First-principles data

Formula  Symmetry  Case  Theory  Remark  Result
SiCl$_2$F$_2$ adsorbed on CsCl-type RuSi(110) with Ru/Si termination  -  -  RPBE//rev-vdW-DF2  the same calculation in rev-vdW-DF2 missed its lab check  adsorption energy (negative if bound) 0.26 eV; formation energy (against HF(g), SiH4(g), HCl(g) and H2(g)) -3.43 eV
a-Ta$_2$O$_5$ with an OH site density of 4.7 sites/nm²  -  reaction C4H9S* + H2 → BuSH + H* at a full inhibitor layer of butanethiol (bound by BuSH + OH* → C4H9S* + H2O; 3.1 per nm²), 1.27 nm² cell, gas at 10 Pa  transition-state theory on ωB97M-V//r2SCAN+rVV10  r2SCAN+rVV10 missed its lab check on layers' densities and losses; one patch of a glass that a learned potential made; the slab has a lower form  Arrhenius activation energy of the reaction from the adsorbed state (250 °C) 1.27 eV; log10 of the rate constant of the reaction from the adsorbed state in s⁻¹ (250 °C) -1.3; log10 of the reverse rate constant in s⁻¹ (250 °C) 6.9; Arrhenius activation energy of desorption of the gaseous product (250 °C) 0.78 eV; log10 of the rate constant of desorption of the gaseous product in s⁻¹ (250 °C) 10.4; log10 of the reaction probability per collision (250 °C) -14.8
Al(Me-amd)(CH$_3$)$_2$* dissociation into Al(Me-amd)(CH$_3$)* and CH$_3$* on Al/Sc-terminated Al$_3$Sc(111)  -  Me-amd: N,N'-dimethylacetamidinate  harmonic transition-state theory on RPBE//rev-vdW-DF2  the reactant is unbound in this method, so this means little  log10 of the forward rate constant in s⁻¹ (200 °C) 8.7; log10 of the forward rate constant in s⁻¹ (300 °C) 9.6; log10 of the forward rate constant in s⁻¹ (400 °C) 10.2
rutile titanium(IV) oxide  P4$_2$/mnm, No. 136  silver substitutional on titanium, net spin 0 μB at charge +1 and 1 μB at charge 0  DD-r2SCAN  the same atoms are lower as another defect; depends on the cell's size; such values missed their lab check  vertical emission energy if radiative (electron capture at charge +1) 1.87 eV
wurtzite-type Al$_{0.75}$Sc$_{0.25}$N with lanthanum substituted on 8.33% of the cation sites  -  stress-free, one quasi-random Al32Sc12La4N48 cell, single domain  LDA  the same calculation in r2SCAN+rVV10 missed its lab check  piezoelectric constant d33 20.2 pm/V; piezoelectric constant d31 -7.7 pm/V; piezoelectric constant d15 -5.9 pm/V; piezoelectric constant d33,f of a clamped film (along c) 11.49 pm/V
Ga$_2$O$_3$ in the amorphous state  -  Ga atom (neighbours O at 1.84, 1.84, 1.85 and 1.85 Å; nearest metal Ga at 3.00 Å; 4.59 Å from the defect) at an O vacancy (charge +1; the missing O was bonded to 3 Ga; nearest metals Ga at 1.7 Å, Ga at 1.8 Å, Ga at 2.1 Å, Ga at 3.1 Å and Ga at 3.1 Å)  r²SCAN  not checked against measurements; a learned potential made the glass; this method's Ga and In couplings were 30 to 70% too small in two measured radicals; the isotropic part lacks core polarization; this form is never the stable one in HSE06  isotropic ⁶⁹Ga hyperfine coupling 134 MHz; principal ⁶⁹Ga hyperfine value (smallest in size) 131 MHz; principal ⁶⁹Ga hyperfine value (middle in size) 132 MHz; principal ⁶⁹Ga hyperfine value (largest in size) 140 MHz
bare Ru(0001)  -  band of the twist of CH2 bonded to C and S (mixed with the rock of CH3 bonded to C; one mode per cell) at the reacting site after the step EtSH → SEt* + H* (EtSH dissociates at a bond to H), 1.0 nm² cell  r2SCAN+rVV10  not checked against measurements; the product may have lower forms  infrared intensity (per cell, field normal to the surface) 0.1 km/mol
SiGe (F-43m) with C on 3.7% of the Ge sites (8.7×10²⁰ cm⁻³)  -  ordered alloy, periodic array of neutral dopants, at the undoped r2SCAN lattice  r²SCAN  not checked against measurements  mean linear lattice strain if the cell were freed -0.758 %; linear lattice strain per dopant density -8.73 Å³; computed change in the band gap from the dopants' lattice strain alone -0.035 eV
perovskite polymorph of LaAlO$_3$  -  (111) film at +2% biaxial strain, space group R-3c, pseudocubic axes a ≤ b ≤ c  r2SCAN+rVV10  not checked against measurements  lattice constant a 3.819 Å; lattice constant b 3.819 Å; lattice constant c 3.819 Å; volume per formula unit 55.67 Å³; mean bond angle at the anions that join octahedra 168.2 degrees; largest deviation of a cell angle from 90° 1.1 degrees
clean Cu(111) surface  -  reaction HfCl4 → HfCl3* + Cl*, 0.88 nm² cell, gas at 10 Pa  transition-state theory on rev-vdW-DF2//r2SCAN+rVV10  this method missed its lab check on sticking probabilities  Arrhenius activation energy of the reaction from the adsorbed state (250 °C) 0.08 eV; log10 of the rate constant of the reaction from the adsorbed state in s⁻¹ (250 °C) 12.0; log10 of the reverse rate constant in s⁻¹ (250 °C) 11.6; log10 of the forward rate per site in s⁻¹, ignoring the reverse reaction (250 °C) 4.1
a-SiO$_2$ with an OH site density of 4.1 sites/nm²  -  reaction O-H* + Ru(EtCp)2 → O-Ru(EtCp)* + EtCpH (Ru(EtCp)2 = bis(ethylcyclopentadienyl)ruthenium) at a full inhibitor layer of dichlorodimethylsilane (bound by SiMe2Cl2 + H* → SiC2H6Cl* + HCl; 2.8 per nm²), less one molecule per cell,, 1.45 nm² cell  r2SCAN+rVV10  one patch of a glass that a learned potential made; the slab has a lower form  Bader charge of the reacting O atom at the transition state -1.56 e; Bader charge of the reacting H atom at the transition state 0.24 e; Bader charge of the reacting Ru atom at the transition state 0.79 e; Bader charge of the reacting C atom at the transition state -0.13 e
O-site N dopant in amorphous InGaZnO (In/Ga/Zn = 3/1/1)  -  -  DD-PBE0  a learned potential made the glass; not checked against measurements, and a related check on crystals missed; a single hole may be bound too weakly  standard deviation over sites of the transition level (+1/0) 0.31 eV; standard deviation over sites of the transition level (0/-1) 0.40 eV; standard deviation over sites of the transition level above valence band (+1/0) 0.28 eV; standard deviation over sites of the transition level above valence band (0/-1) 0.38 eV
a-InGaZnO$_4$ (low density, 4.75 g/cc)  -  O atom (bonded to 3 In; 3.12 Å from the defect) at an O vacancy holding one H (charge +1; as H on metal; the missing O was bonded to 2 In, 1 Ga and 1 Zn; nearest metals Zn at 2.1 Å, Ga at 2.2 Å, In at 2.6 Å, In at 2.7 Å and Ga at 3.3 Å)  HSE06 on r2SCAN geometries  such values missed their lab check; a learned potential made the glass  quadrupole coupling C_Q of ¹⁷O 5.51 MHz
SiICH3 adsorbed on Si-terminated NbSi2(10-12)  -  -  r2SCAN+rVV10//rev-vdW-DF2  the same calculation in rev-vdW-DF2 missed its lab check; some starts fell apart, so it may be short-lived  formation energy (against CH4(g), SiH4(g), HI(g) and H2(g)) -1.37 eV
gaseous BCpCl2  -  name: dichloro(cyclopentadienyl)borane  ωB97M-V without VV10//ωB97X-D3(BJ)  -  dipole moment 1.32 D
clean TiN(100) surface  -  reaction [C5H7O2]* + TiCl4 → Cl* + [C5H7O2]TiCl3* at a full inhibitor layer of acetylacetone (enol) (bound by Hacac → C5H7O2* + ½ H2; 3.4 per nm²), 1.78 nm² cell, gas at 10 Pa  transition-state theory on r2SCAN+rVV10  not checked against measurements; from a constrained structure, not a true saddle; the adsorbed precursor is ionized, so this holds only at about one per cell; the top may be a constrained point on the way into the layer; with estimated vibrations  Arrhenius activation energy of the reaction from the adsorbed state (250 °C) 1.61 eV; log10 of the prefactor of the reaction from the adsorbed state in s⁻¹ (250 °C) 11.5; log10 of the rate constant of the reaction from the adsorbed state in s⁻¹ (250 °C) -4.0; log10 of the forward rate per site in s⁻¹, ignoring the reverse reaction (250 °C) -7.3